Computed values

OH-terminated amorphous SiO2 (4.1 OH nm⁻²), band of the O-H stretch of weakly hydrogen-bonded OH bonded to Hf and Si (one mode per cell) at the reacting site before the step (O)2HfCl2* + H2O → (O)2HfCl(OH)* + HCl (earlier: HfCl4 binds at O-H and loses Cl as HCl, then the grafted group loses Cl as HCl to another O-H), simulation cell of 1.5 nm² by r2SCAN+rVV10 (remark: one small patch, and a learned potential made the glass) → mean internuclear distance r of the bonds taking part in the stretch 0.971 Å, k∥ (Cartesian, interatomic, along the bond) 45.1 eV/Å², hydrogen-bonded H···Cl separation 2.37 Å